Relaxed structures from a DFT study of interstitial H near the interface of Al2O3 on As-terminated GaAs(001)

They can include metastable forms and reference structures, such as a clean host or a free molecule. Learned potentials proposed many of the starting structures, and made any amorphous part.

A periodic cell (Al56As56Ga48H5O78, charge +1), relaxed in HSE06:
243
Lattice="11.3358 0 0 0 11.3358 0 -0.0883 -0.3394 31.3893" pbc="T T T"
As 9.624 3.384 0.009
As 1.585 0.933 0.195
As 1.105 6.489 0.239
As 4.647 4.56 0.4
As 10.212 10.023 0.456
H 0.1 5.4 0.558
As 6.494 6.239 0.591
As 4.937 10.105 0.722
As 6.585 0.588 0.917
Ga 8.592 5.031 1.544
Ga 11.242 2.487 1.556
Ga 11.235 8.112 1.638
Ga 2.795 5.476 1.772
Ga 5.515 2.697 1.88
Ga 2.894 11.034 1.874
Ga 5.736 8.135 2.019
Ga 8.596 10.882 2.012
As 1.417 3.856 3.053
As 9.824 6.669 3.054
As 1.398 9.523 3.11
As 9.966 1.136 3.228
As 7.142 3.903 3.219
As 4.193 1.18 3.307
As 4.142 6.837 3.307
As 7.176 9.491 3.415
Ga 11.314 5.296 4.479
Ga 5.655 5.349 4.599
Ga 0.027 10.982 4.581
Ga 8.533 2.492 4.676
Ga 2.734 2.554 4.681
Ga 8.576 8.022 4.717
Ga 2.747 8.229 4.706
Ga 5.669 11.019 4.667
As 4.231 3.941 6.032
As 9.939 3.945 6.034
As 1.354 6.706 6.005
As 9.967 9.553 6.032
As 1.386 1.062 6.062
As 7.098 1.079 6.066
As 7.06 6.706 6.087
As 4.219 9.625 6.07
Ga 5.651 2.513 7.451
Ga 11.313 2.491 7.469
Ga 2.809 5.346 7.461
Ga 8.499 5.308 7.489
Ga 0.002 8.135 7.467
Ga 5.648 8.181 7.467
Ga 2.821 11.026 7.51
Ga 8.519 10.966 7.46
As 4.253 1.111 8.893
As 9.906 1.069 8.888
As 1.403 3.905 8.879
As 7.069 3.9 8.888
As 4.229 6.766 8.878
As 9.905 6.751 8.884
As 1.409 9.556 8.881
As 7.082 9.578 8.884
Ga 2.829 2.51 10.32
Ga 8.481 2.485 10.311
Ga -0.025 5.321 10.293
Ga 5.663 5.353 10.29
Ga 2.821 8.168 10.324
Ga 8.49 8.153 10.311
Ga -0.019 10.958 10.297
Ga 5.683 11.03 10.299
As 1.407 1.043 11.686
As 4.25 3.958 11.714
As 9.855 3.951 11.717
As 1.401 6.716 11.716
As 7.093 6.735 11.741
As 4.248 9.62 11.695
As 9.88 9.569 11.74
As 7.101 1.077 11.757
Ga 11.267 2.459 13.02
Ga 5.706 2.575 13.112
Ga 11.277 8.092 13.112
Ga 5.694 8.226 13.076
Ga 2.814 5.326 13.172
Ga 2.845 11.015 13.153
Ga 8.503 10.991 13.22
Ga 8.465 5.331 13.253
As 1.371 3.781 14.45
As 4.275 1.197 14.495
As 4.301 6.827 14.501
As 1.385 9.504 14.472
As 9.961 1.106 14.552
As 7.047 9.551 14.616
As 7.054 3.889 14.699
As 9.932 6.734 14.672
Ga 11.24 5.041 15.93
Ga 2.83 8.176 15.919
Ga 0.115 10.992 15.913
Ga 5.666 11.131 15.915
Ga 2.811 2.503 15.996
Ga 5.51 5.329 16.011
Ga 8.549 2.434 16.108
Ga 8.568 8.243 16.104
As 1.953 6.06 17.018
As 3.675 10.224 17.148
As 9.543 10.204 17.136
As 1.856 0.627 17.408
As 3.731 4.357 17.432
As 10.135 3.595 17.538
As 7.088 6.711 17.457
As 7.032 1.026 17.567
H 5.933 2.107 17.744
H 1.504 6.323 18.437
Al 8.692 5.221 18.59
Al 10.008 9.877 19.401
Al 4.204 10.314 19.485
Al 6.375 7.475 19.623
O 9.735 6.12 19.69
O 10.861 8.366 19.935
O 5.062 8.811 19.997
O 5.278 0.316 20.111
O 8.381 10.166 20.122
Al 7.242 0.166 20.231
O 8.16 4.37 20.172
O 5.04 6.335 20.165
O 2.544 10.32 20.207
O 2.704 1.978 20.324
O 2.188 7.501 20.274
O 5.464 3.228 20.396
Al 1.147 9.087 20.393
O 0.03 10.675 20.445
Al 1.456 0.58 20.459
O 8.232 1.625 20.574
Al 4.416 1.799 20.616
O 0.244 1.974 20.647
Al 3.925 7.615 20.636
O 0.342 4.648 20.707
O 2.809 4.654 20.731
O 7.709 7.771 20.746
Al 7.226 3.091 20.82
Al 4.578 4.765 20.848
Al 1.556 5.903 20.846
Al 9.874 4.778 20.927
Al 9.563 7.443 20.888
Al 1.519 3.272 20.976
Al 9.96 1.665 21.294
Al 7.848 9.265 21.807
O 9.666 3.277 22.063
O 9.568 8.914 22.133
O 7.174 10.938 22.122
O 9.766 6.1 22.158
O 1.014 9.045 22.169
O 1.73 0.646 22.349
O 4.369 1.678 22.398
O 3.792 7.794 22.38
Al 10.89 10.135 22.375
O 10.079 0.405 22.513
O 4.926 4.991 22.505
O 6.978 2.896 22.612
O 1.467 6.339 22.596
O 1.538 3.461 22.969
Al 2.104 7.96 22.971
Al 3.328 0.39 23.097
O 4.114 10.277 23.068
O 6.682 8.551 23.154
Al 4.948 8.85 23.245
Al 8.568 3.05 23.413
Al 5.546 2.339 23.485
Al 1.344 1.822 23.66
Al 7.545 0.169 23.757
Al 1.413 5.06 23.806
Al 9.591 5.962 23.872
Al 4.717 5.204 24.149
O 11.194 10.337 24.176
O 8.598 1.542 24.25
O 8.518 4.544 24.301
O 6.023 0.873 24.43
Al 10.041 0.408 24.547
O 8.721 7.371 24.451
O 2.699 1.079 24.61
O 11.238 1.836 24.607
O 2.069 8.45 24.645
O 8.656 10.392 24.599
O 4.962 3.495 24.666
O 11.138 5.397 24.67
O 2.971 5.488 24.728
Al 6.724 7.703 24.796
O 4.935 8.293 24.923
O 6.218 5.956 25.004
Al 0.748 9.451 25.344
Al 9.094 8.852 25.358
Al 7.545 4.95 25.727
Al 3.456 8.972 25.81
Al 5.553 0.295 26.055
O 4.162 10.596 26.124
O 7.543 8.461 26.28
O 10.705 8.698 26.252
Al 2.702 0.494 26.394
Al 11.257 2.033 26.39
Al 4.928 3.339 26.393
O 1.83 10.232 26.408
O 10.291 0.528 26.502
Al 10.82 5.151 26.515
Al 2.812 5.856 26.515
O 8.947 5.668 26.591
O 6.657 3.758 26.729
O 4.546 1.651 26.811
O 1.641 2.011 26.761
O 6.941 -0.052 26.937
O 1.147 5.589 26.949
O 3.25 7.566 26.928
O 10.529 3.495 26.974
O 3.9 4.559 27.092
Al 7.687 8.405 28.01
Al 11.095 8.682 28.074
Al 10.323 0.3 28.267
Al 8.824 5.656 28.368
O 2.655 0.602 28.45
Al 6.868 3.509 28.543
Al 6.935 0.136 28.643
Al 1.716 2.332 28.558
O 10.534 5.575 28.59
O 1.04 7.637 28.634
O 9.379 8.662 28.554
Al 4.433 1.345 28.68
O 11.203 1.752 28.712
O 7.494 6.775 28.681
Al 2.953 7.702 28.708
O 0.173 10.322 28.671
O 8.49 4.009 28.814
O 6.249 1.921 28.877
Al 1.009 5.748 28.918
Al 10.528 3.517 29.018
Al 3.917 4.495 29.034
O 5.688 4.804 29.005
O 2.867 5.922 29.026
O 5.149 -0.231 29.052
O 8.768 0.029 29.068
O 3.458 2.801 29.053
O 1.001 3.898 29.1
O 4.876 7.745 29.221
O 7.064 9.513 29.252
O 2.997 9.367 29.364
Al 1.804 10.681 29.395
Al 6.022 6.447 29.662
Al 4.832 9.495 29.717
Al 8.782 9.762 29.935
H 6.871 0.44 30.851
H 2.627 1.601 31.347

A periodic cell (Al56As56Ga48H5O78, charge +1), relaxed in HSE06:
243
Lattice="11.3358 0 0 0 11.3358 0 -0.0883 -0.3394 31.3893" pbc="T T T"
As 9.59 3.453 0.015
H 2.972 2.917 0.205
As 4.075 3.959 0.329
As 1.103 6.487 0.271
As 7.509 7.267 0.306
As 0.837 0.349 0.365
H 0.057 5.425 0.561
As 10.307 9.999 0.562
As 4.848 10.148 0.741
As 6.547 0.573 0.924
Ga 8.569 5.258 1.402
Ga 11.124 2.527 1.616
Ga 2.72 5.368 1.791
Ga 0.026 8.042 1.81
Ga 5.422 2.634 1.908
Ga 5.891 8.176 1.886
Ga 2.728 10.981 1.887
Ga 8.572 10.939 2.085
As 1.328 3.842 3.131
As 7.102 3.978 3.064
As 9.827 6.664 3.122
As 4.247 6.791 3.125
As 4.085 1.128 3.31
As 9.937 1.162 3.299
As 1.42 9.465 3.263
As 7.143 9.535 3.452
Ga 5.654 5.336 4.543
Ga 8.432 2.571 4.623
Ga 11.278 5.29 4.559
Ga -0.001 10.971 4.646
Ga 2.699 2.546 4.707
Ga 8.549 8.041 4.73
Ga 2.862 8.103 4.677
Ga 5.607 11.026 4.684
As 7.051 1.115 6.044
As 4.223 3.948 6.015
As 1.391 6.679 6.017
As 1.365 1.055 6.099
As 9.876 3.93 6.055
As 7.034 6.692 6.074
As 9.934 9.548 6.068
As 4.217 9.578 6.081
Ga 5.623 2.525 7.455
Ga 11.272 2.482 7.483
Ga 2.809 5.319 7.483
Ga 8.464 5.31 7.502
Ga 0.016 8.127 7.461
Ga 5.647 8.159 7.481
Ga 2.805 10.992 7.514
Ga 8.479 10.99 7.451
As 4.237 1.097 8.886
As 9.873 1.063 8.902
As 1.383 3.89 8.886
As 7.041 3.9 8.903
As 9.901 6.746 8.876
As 4.22 6.754 8.895
As 1.395 9.544 8.898
As 7.068 9.579 8.884
Ga 2.81 2.491 10.319
Ga 8.457 2.485 10.322
Ga 5.647 5.348 10.311
Ga 11.297 5.315 10.297
Ga 2.81 8.155 10.335
Ga 8.488 8.154 10.304
Ga 5.667 11.025 10.302
Ga 11.295 10.951 10.303
As 1.39 1.032 11.691
As 4.23 3.944 11.718
As 9.841 3.947 11.722
As 1.387 6.706 11.725
As 7.088 6.736 11.741
As 4.236 9.614 11.7
As 9.867 9.562 11.749
As 7.083 1.07 11.765
Ga 11.254 2.454 13.023
Ga 5.69 2.569 13.118
Ga 11.266 8.086 13.119
Ga 5.686 8.223 13.079
Ga 2.801 5.315 13.178
Ga 2.832 11.007 13.158
Ga 8.49 10.985 13.226
Ga 8.455 5.33 13.256
As 4.261 1.191 14.502
As 1.358 3.772 14.456
As 4.293 6.82 14.502
As 1.375 9.497 14.478
As 9.951 1.1 14.557
As 7.036 9.544 14.623
As 7.044 3.886 14.7
As 9.921 6.728 14.678
Ga 11.23 5.037 15.935
Ga 2.823 8.168 15.921
Ga 0.103 10.983 15.917
Ga 5.658 11.127 15.918
Ga 2.802 2.5 16.003
Ga 5.503 5.325 16.015
Ga 8.542 2.434 16.109
Ga 8.557 8.235 16.109
As 1.945 6.053 17.023
As 3.67 10.216 17.149
As 9.535 10.193 17.14
As 1.848 0.617 17.413
As 3.723 4.352 17.435
As 10.128 3.591 17.542
As 7.082 6.704 17.467
As 7.03 1.021 17.567
H 5.931 2.103 17.748
H 1.495 6.314 18.442
Al 8.695 5.223 18.598
Al 10.018 9.868 19.401
Al 4.217 10.309 19.481
Al 6.387 7.47 19.639
O 9.736 6.125 19.696
O 10.874 8.362 19.944
O 5.071 8.807 19.999
O 5.288 0.315 20.1
O 8.393 10.165 20.123
Al 7.256 0.167 20.227
O 8.169 4.372 20.181
O 5.06 6.331 20.206
O 2.559 10.321 20.2
O 2.719 1.989 20.302
O 2.202 7.507 20.269
Al 1.461 0.587 20.407
O 5.48 3.239 20.385
Al 1.16 9.091 20.392
O 0.041 10.675 20.426
O 8.246 1.627 20.569
Al 4.433 1.809 20.587
O 0.252 1.984 20.62
Al 3.935 7.615 20.644
O 0.351 4.657 20.692
O 2.821 4.665 20.731
Al 7.236 3.09 20.821
Al 1.564 5.912 20.839
O 7.722 7.775 20.757
Al 4.589 4.761 20.878
Al 9.882 4.783 20.932
Al 9.574 7.444 20.901
Al 1.529 3.28 20.952
Al 9.975 1.672 21.285
Al 7.861 9.272 21.813
O 9.681 3.279 22.066
O 9.583 8.923 22.138
O 7.188 10.947 22.117
O 9.771 6.096 22.17
O 1.032 9.053 22.168
O 1.733 0.641 22.304
O 4.396 1.684 22.369
O 3.798 7.789 22.387
Al 10.909 10.142 22.377
O 10.12 0.422 22.511
O 4.925 4.927 22.545
O 6.986 2.887 22.611
O 1.469 6.345 22.589
O 1.53 3.46 22.94
Al 3.343 0.393 23.021
Al 2.109 7.962 22.978
O 4.119 10.273 23.056
O 6.692 8.556 23.157
Al 4.956 8.847 23.249
Al 8.574 3.054 23.411
Al 5.544 2.352 23.492
Al 1.334 1.818 23.606
Al 7.561 0.187 23.748
Al 1.414 5.056 23.789
Al 9.586 5.946 23.887
O 8.627 1.548 24.247
Al 4.728 5.181 24.19
O 11.208 10.333 24.181
O 8.502 4.534 24.312
O 6.044 0.885 24.431
O 8.732 7.372 24.449
O 2.735 1.125 24.524
Al 10.06 0.411 24.559
O -0.039 1.805 24.647
O 8.674 10.404 24.577
O 4.972 3.472 24.719
O 11.147 5.378 24.66
O 2.967 5.482 24.72
O 2.072 8.449 24.655
Al 6.745 7.693 24.794
O 4.94 8.264 24.918
O 6.236 5.946 25.014
Al 9.111 8.865 25.332
Al 0.765 9.468 25.363
Al 7.537 4.923 25.766
Al 3.475 8.962 25.803
Al 5.595 0.297 26.062
O 4.206 10.586 26.054
Al 2.781 0.499 26.212
O 7.562 8.506 26.252
O 10.713 8.706 26.256
Al -0.028 1.968 26.444
O 1.881 10.276 26.384
O 10.288 0.494 26.506
Al 4.902 3.318 26.458
Al 10.838 5.113 26.5
Al 2.819 5.883 26.498
O 8.989 5.624 26.567
O 4.502 1.591 26.809
O 1.699 1.843 26.842
O 6.624 3.769 26.816
O 1.166 5.56 26.948
O 3.237 7.588 26.944
O 6.984 -0.016 26.952
O 10.589 3.459 26.964
O 3.991 4.677 27.076
Al 7.688 8.392 27.982
Al 11.081 8.645 28.073
Al 10.307 0.275 28.274
Al 8.82 5.647 28.345
O 7.415 6.721 28.465
Al 1.743 2.301 28.623
Al 6.841 3.515 28.641
O 10.536 5.537 28.588
O 1.022 7.604 28.635
O 9.381 8.58 28.596
Al 6.934 0.095 28.666
O 11.177 1.737 28.698
Al 2.933 7.695 28.73
O 0.148 10.285 28.654
Al 4.401 1.325 28.753
O 3.514 2.877 28.835
O 8.487 4.002 28.812
O 6.22 1.903 28.926
Al 1.006 5.718 28.906
O 5.133 -0.279 29
O 2.603 0.7 28.981
Al 10.524 3.501 29.021
Al 3.942 4.548 29.018
O 8.785 -0.018 29.122
O 1.005 3.867 29.132
O 2.848 5.923 29.054
O 5.697 4.821 29.229
O 7.094 9.505 29.234
O 4.843 7.743 29.274
O 2.935 9.357 29.393
Al 1.702 10.635 29.55
Al 6.106 6.524 29.722
Al 4.752 9.494 29.745
Al 8.792 9.69 29.958
H 6.793 0.483 30.858

A periodic cell (Al56As56Ga48H5O78, net moment 1 μB), relaxed in HSE06:
243
Lattice="11.3358 0 0 0 11.3358 0 -0.0883 -0.3394 31.3893" pbc="T T T"
As 9.608 3.44 0.023
As 1.292 0.704 0.204
H 3.005 2.954 0.259
As 1.087 6.518 0.262
As 7.495 7.206 0.285
As 4.087 4.022 0.357
As 10.31 10.105 0.454
H 0.054 5.461 0.599
As 4.937 10.157 0.724
As 6.606 0.609 0.899
Ga 8.603 5.263 1.398
Ga 11.24 2.522 1.536
Ga 11.306 8.177 1.69
Ga 2.735 5.444 1.791
Ga 2.869 11.098 1.806
Ga 5.491 2.675 1.878
Ga 5.946 8.195 1.877
Ga 8.633 10.94 2.01
As 1.365 3.882 3.11
As 7.152 4.008 3.066
As 9.879 6.719 3.08
As 4.279 6.846 3.121
As 1.469 9.559 3.135
As 9.995 1.185 3.233
As 4.181 1.18 3.311
As 7.199 9.572 3.429
Ga 11.317 5.343 4.521
Ga 5.688 5.376 4.523
Ga 8.511 2.59 4.583
Ga 2.87 8.198 4.607
Ga 0.057 11.008 4.576
Ga 2.747 2.584 4.673
Ga 8.6 8.075 4.697
Ga 5.676 11.06 4.669
As 7.119 1.151 6.027
As 4.263 3.984 5.999
As 9.922 3.973 6.028
As 1.434 6.74 5.974
As 9.992 9.589 6.03
As 1.405 1.09 6.064
As 7.076 6.732 6.051
As 4.251 9.623 6.051
Ga -0.021 2.518 7.448
Ga 5.671 2.555 7.426
Ga 2.845 5.37 7.443
Ga 0.055 8.164 7.43
Ga 5.677 8.196 7.448
Ga 8.535 11.019 7.423
Ga 8.5 5.342 7.474
Ga 2.842 11.032 7.483
As 4.275 1.132 8.865
As 9.919 1.098 8.882
As 1.421 3.931 8.857
As 7.079 3.933 8.886
As 4.256 6.79 8.875
As 9.938 6.78 8.853
As 1.432 9.58 8.878
As 7.106 9.612 8.857
Ga 2.843 2.526 10.292
Ga 8.492 2.512 10.301
Ga -0.008 5.343 10.273
Ga 5.677 5.377 10.29
Ga 2.842 8.187 10.314
Ga 8.518 8.182 10.279
Ga -0.005 10.982 10.284
Ga 5.701 11.052 10.276
As 1.422 1.065 11.674
As 7.115 1.095 11.748
As 4.26 3.972 11.705
As 9.873 3.974 11.708
As 1.415 6.734 11.709
As 7.12 6.764 11.725
As 4.269 9.642 11.685
As 9.896 9.589 11.732
Ga 11.278 2.475 13.012
Ga 5.715 2.589 13.103
Ga 11.288 8.108 13.105
Ga 5.714 8.246 13.065
Ga 2.858 11.033 13.14
Ga 2.825 5.339 13.163
Ga 8.479 5.352 13.242
Ga 8.514 11.005 13.211
As 1.378 3.797 14.447
As 9.971 1.117 14.55
As 4.285 1.211 14.492
As 4.319 6.842 14.489
As 1.397 9.522 14.463
As 7.057 9.567 14.619
As 7.066 3.906 14.689
As 9.94 6.753 14.672
Ga 11.245 5.056 15.928
Ga 2.845 8.191 15.905
Ga 0.127 11.004 15.913
Ga 5.674 11.146 15.918
Ga 2.818 2.514 15.991
Ga 5.52 5.34 16.007
Ga 8.554 2.445 16.104
Ga 8.572 8.256 16.113
As 1.962 6.078 17.006
As 3.683 10.233 17.152
As 9.561 10.21 17.15
As 1.867 0.638 17.407
As 3.735 4.371 17.426
As 10.141 3.603 17.535
As 7.093 6.709 17.473
As 7.035 1.038 17.573
H 5.937 2.12 17.744
H 1.529 6.358 18.424
Al 8.689 5.205 18.61
Al 9.991 9.858 19.421
Al 4.184 10.297 19.5
Al 6.354 7.451 19.642
O 9.724 6.095 19.722
O 10.837 8.344 19.952
O 5.033 8.785 20.004
O 5.263 0.298 20.128
O 8.356 10.139 20.128
O 8.151 4.341 20.185
O 5.024 6.31 20.199
O 2.52 10.293 20.216
Al 7.226 0.143 20.262
O 2.163 7.466 20.295
O 2.686 1.948 20.355
O 5.447 3.21 20.42
Al 1.123 9.059 20.414
Al 1.437 0.553 20.503
O 0.014 10.65 20.468
O 8.219 1.601 20.596
Al 4.399 1.778 20.645
O 0.225 1.948 20.677
O 0.326 4.618 20.738
Al 3.901 7.591 20.657
Al 7.211 3.068 20.841
O 2.795 4.623 20.761
O 7.688 7.745 20.766
Al 4.563 4.742 20.892
Al 1.542 5.87 20.885
Al 9.544 7.419 20.918
Al 1.502 3.241 21.02
Al 9.858 4.755 20.961
Al 9.943 1.641 21.328
Al 7.822 9.237 21.828
O 9.644 3.253 22.092
O 9.545 8.891 22.146
O 7.159 10.916 22.131
O 9.744 6.074 22.19
O 0.991 9.011 22.188
O 1.71 0.62 22.383
O 4.349 1.669 22.426
O 3.763 7.772 22.398
Al 10.869 10.104 22.407
O 10.066 0.376 22.535
O 6.958 2.87 22.63
O 4.902 4.958 22.55
O 1.455 6.302 22.63
O 1.518 3.427 23.006
Al 2.079 7.928 23.001
O 4.104 10.263 23.036
Al 3.315 0.373 23.126
O 6.65 8.531 23.163
Al 4.915 8.83 23.266
Al 8.543 3.029 23.444
Al 5.529 2.323 23.517
Al 1.321 1.789 23.71
Al 7.523 0.147 23.771
Al 1.4 5.03 23.854
Al 9.566 5.928 23.912
Al 4.704 5.177 24.199
O 11.165 10.291 24.205
O 8.576 1.515 24.266
O 8.477 4.519 24.328
O 6 0.842 24.438
O 8.699 7.353 24.452
Al 10.015 0.374 24.585
O 2.687 1.049 24.638
O 8.634 10.365 24.593
O 11.215 1.789 24.652
O 4.972 3.471 24.716
O 11.121 5.363 24.69
O 2.038 8.409 24.671
O 2.961 5.451 24.77
Al 6.699 7.685 24.808
O 4.901 8.268 24.936
O 6.204 5.941 25.029
Al 9.074 8.83 25.36
Al 0.719 9.408 25.382
Al 7.523 4.937 25.778
Al 3.421 8.944 25.851
Al 5.539 0.268 26.072
O 4.153 10.563 26.133
O 7.517 8.477 26.259
O 10.668 8.659 26.28
Al 2.686 0.46 26.428
O 1.828 10.188 26.415
O 10.24 0.467 26.52
Al 11.214 1.976 26.454
Al 4.923 3.314 26.45
Al 10.806 5.112 26.545
O 8.962 5.644 26.578
Al 2.814 5.822 26.571
O 4.532 1.615 26.815
O 1.607 1.96 26.782
O 6.631 3.772 26.81
O 6.941 -0.055 26.941
O 10.491 3.457 26.987
O 1.142 5.533 26.963
O 3.234 7.539 26.967
O 3.942 4.569 27.14
Al 7.636 8.348 27.987
Al 11.045 8.608 28.112
Al 10.27 0.222 28.295
Al 8.795 5.653 28.361
O 2.628 0.545 28.462
O 7.355 6.678 28.458
Al 1.681 2.277 28.586
Al 6.834 3.505 28.635
O 10.512 5.558 28.579
O 9.325 8.54 28.599
Al 6.918 0.086 28.654
Al 4.411 1.301 28.685
O 11.143 1.7 28.685
O 1.017 7.588 28.652
O 0.136 10.255 28.658
O 8.471 4.006 28.831
Al 2.941 7.656 28.758
O 6.224 1.894 28.897
Al 0.982 5.701 28.936
O 5.131 -0.273 29.036
O 3.428 2.76 28.97
Al 10.479 3.48 29.038
O 2.831 5.87 29.048
O 8.731 -0.086 29.107
O 0.956 3.846 29.119
Al 3.894 4.45 29.122
O 5.661 4.758 29.225
O 7.001 9.447 29.228
O 4.822 7.683 29.299
O 2.976 9.332 29.383
Al 1.765 10.629 29.418
Al 6.066 6.452 29.737
Al 4.822 9.455 29.733
Al 8.703 9.618 30.004
H 6.854 0.516 30.833

A periodic cell (Al56As56Ga48H5O78, net moment 1 μB), relaxed in HSE06:
243
Lattice="11.3358 0 0 0 11.3358 0 -0.0883 -0.3394 31.3893" pbc="T T T"
As 9.582 3.43 0.189
H 2.821 2.81 0.267
As 1.118 6.561 0.293
As 7.495 7.261 0.34
As 1.081 0.54 0.424
As 3.926 3.851 0.403
As 10.255 10.071 0.498
H 0.071 5.491 0.556
As 4.89 10.164 0.721
As 6.59 0.573 0.917
Ga 8.557 5.299 1.461
Ga 11.227 2.482 1.656
Ga 11.29 8.157 1.749
Ga 2.664 5.433 1.84
Ga 5.494 2.584 1.918
Ga 5.9 8.197 1.889
Ga 2.83 11.062 1.891
Ga 8.599 10.912 2.06
As 7.099 3.995 3.09
As 9.85 6.712 3.134
As 4.252 6.81 3.137
As 1.338 3.862 3.182
As 1.442 9.516 3.213
As 9.945 1.15 3.308
As 4.145 1.156 3.368
As 7.143 9.558 3.464
Ga 8.451 2.564 4.623
Ga 5.647 5.349 4.561
Ga 11.275 5.325 4.576
Ga 0.021 10.975 4.634
Ga 2.723 2.564 4.736
Ga 2.835 8.137 4.654
Ga 8.554 8.066 4.733
Ga 5.641 11.037 4.723
As 4.233 3.966 6.048
As 1.397 6.704 6.028
As 1.372 1.065 6.105
As 7.078 1.129 6.075
As 9.876 3.945 6.059
As 7.04 6.708 6.08
As 4.212 9.586 6.081
As 9.95 9.563 6.074
Ga 5.636 2.533 7.471
Ga 11.276 2.494 7.48
Ga 2.809 5.34 7.493
Ga 8.463 5.32 7.505
Ga 0.016 8.138 7.469
Ga 5.644 8.171 7.48
Ga 2.808 11 7.517
Ga 8.5 10.998 7.464
As 4.241 1.102 8.893
As 9.886 1.075 8.914
As 1.383 3.9 8.89
As 7.048 3.911 8.917
As 4.223 6.768 8.905
As 9.902 6.752 8.882
As 1.397 9.553 8.906
As 7.072 9.585 8.885
Ga 2.809 2.497 10.318
Ga 8.46 2.489 10.329
Ga 11.293 5.318 10.301
Ga 5.647 5.357 10.315
Ga 2.808 8.163 10.343
Ga 8.485 8.157 10.306
Ga 5.67 11.027 10.304
Ga 11.3 10.956 10.309
As 1.393 1.036 11.693
As 4.23 3.948 11.717
As 9.838 3.951 11.729
As 1.382 6.709 11.73
As 7.085 6.741 11.746
As 4.237 9.617 11.705
As 9.866 9.562 11.749
As 7.085 1.069 11.769
Ga 11.248 2.45 13.021
Ga 5.685 2.569 13.115
Ga 11.256 8.084 13.124
Ga 5.681 8.223 13.085
Ga 2.799 5.314 13.176
Ga 2.832 11.009 13.159
Ga 8.488 10.978 13.228
Ga 8.445 5.33 13.259
As 1.355 3.768 14.444
As 4.258 1.193 14.498
As 4.288 6.814 14.505
As 1.376 9.492 14.471
As 9.95 1.091 14.552
As 7.031 9.541 14.628
As 7.034 3.885 14.698
As 9.903 6.729 14.683
Ga 11.221 5.031 15.913
Ga 2.826 8.173 15.923
Ga 0.102 10.97 15.913
Ga 5.659 11.134 15.915
Ga 2.791 2.494 15.997
Ga 5.484 5.309 16.021
Ga 8.532 2.422 16.096
Ga 8.533 8.225 16.132
As 1.925 6.053 17.003
As 3.686 10.206 17.146
As 9.536 10.18 17.139
As 1.854 0.601 17.399
As 3.693 4.349 17.434
As 10.133 3.575 17.511
As 7.048 6.675 17.496
As 7.032 1.021 17.562
H 5.935 2.108 17.738
H 1.448 6.299 18.418
Al 8.696 5.196 18.571
Al 10.028 9.843 19.398
Al 4.235 10.258 19.489
O 9.738 6.105 19.662
Al 6.382 7.386 19.707
O 10.891 8.329 19.925
O 5.058 8.723 19.992
O 5.296 0.286 20.086
O 8.188 4.332 20.137
O 8.402 10.131 20.11
O 2.723 1.982 20.248
O 2.232 7.483 20.213
O 2.568 10.291 20.158
Al 7.264 0.126 20.267
Al 1.482 0.555 20.394
O 5.478 3.248 20.422
O 5.117 6.254 20.445
Al 1.183 9.063 20.369
O 0.062 10.641 20.395
O 8.248 1.599 20.568
Al 4.438 1.796 20.562
O 0.258 1.946 20.614
O 0.359 4.622 20.603
Al 3.935 7.553 20.689
Al 7.247 3.071 20.811
O 2.843 4.668 20.792
Al 1.555 5.898 20.756
O 7.733 7.742 20.768
Al 1.532 3.256 20.922
Al 9.888 4.751 20.895
Al 9.58 7.416 20.878
Al 4.589 4.696 21.13
Al 9.978 1.651 21.286
Al 7.865 9.231 21.837
O 9.693 3.267 22.055
O 9.729 6.056 22.132
O 9.595 8.88 22.114
O 1.054 9.036 22.142
O 7.192 10.908 22.097
O 1.802 0.597 22.258
O 4.399 1.714 22.334
O 3.765 7.724 22.422
Al 10.92 10.089 22.352
O 10.129 0.365 22.468
O 1.352 6.358 22.474
O 7.011 2.94 22.588
O 1.486 3.431 22.866
O 4.836 4.537 22.851
O 4.161 10.242 22.942
Al 3.43 0.39 23.011
Al 2.071 7.907 22.991
O 6.68 8.512 23.156
Al 4.941 8.802 23.259
Al 5.445 2.635 23.426
Al 8.572 3.072 23.412
Al 1.362 1.778 23.52
Al 7.496 0.224 23.723
Al 1.33 5.053 23.659
Al 9.541 5.954 23.85
O 8.636 1.538 24.189
O 11.161 10.262 24.164
O 6.001 0.946 24.332
O 8.518 4.526 24.365
Al 10.028 0.368 24.471
O 2.745 1.136 24.477
O -0.029 1.709 24.524
O 8.767 7.393 24.451
O 8.63 10.407 24.538
Al 4.606 5.068 24.593
O 11.119 5.404 24.57
O 2.749 5.588 24.591
O 2.048 8.465 24.648
Al 6.741 7.67 24.811
O 4.985 3.339 24.944
O 4.92 8.233 24.928
O 6.304 5.939 25.027
Al 9.123 8.894 25.331
Al 0.763 9.493 25.381
Al 7.539 4.916 25.842
Al 3.465 9 25.785
O 4.234 10.594 25.924
Al 5.587 0.37 25.957
Al 2.836 0.532 26.16
Al -0.042 1.954 26.277
O 7.578 8.506 26.253
O 10.723 8.76 26.302
Al 10.839 5.075 26.354
Al 2.704 6.024 26.382
O 1.908 10.324 26.355
O 10.295 0.502 26.495
O 4.139 5.043 26.479
O 9.051 5.617 26.638
Al 4.762 3.399 26.714
O 10.64 3.444 26.732
O 4.438 1.522 26.791
O 1.65 1.813 26.816
O 6.961 0.062 26.884
O 6.585 3.857 26.954
O 1.089 5.618 26.97
O 3.138 7.682 26.951
Al 7.723 8.373 27.977
Al 11.109 8.733 28.128
Al 10.289 0.342 28.276
O 3.854 3.166 28.4
Al 8.869 5.609 28.416
Al 1.566 2.3 28.548
O 7.457 6.711 28.504
Al 6.923 0.135 28.594
O 9.394 8.631 28.612
Al 4.44 1.404 28.678
Al 6.817 3.567 28.724
O 1.014 7.628 28.688
Al 2.935 7.729 28.747
O 0.201 10.394 28.684
O 11.1 1.829 28.782
O 8.483 3.989 28.926
O 10.542 5.435 28.867
Al 1.019 5.73 28.902
O 5.126 -0.227 28.968
O 2.656 0.941 29.046
O 6.238 1.922 28.952
O 2.885 5.905 29.03
O 8.749 0.002 29.087
O 1.095 3.867 29.205
O 7.049 9.506 29.178
O 4.826 7.777 29.281
Al 10.534 3.566 29.377
O 5.667 4.87 29.379
O 2.948 9.446 29.369
Al 3.911 4.526 29.523
Al 1.773 10.781 29.593
Al 6.113 6.574 29.741
Al 4.788 9.542 29.707
Al 8.725 9.719 29.968
H 6.806 0.544 30.862
